Calculated properties

1. Ba₂OsO₅(OH) [#8]: HSE06 calculated minimum direct band gap 1.49 eV
2. SrAgCu₂F₈ [#82]: HSE06 calculated minimum direct band gap 0.24 eV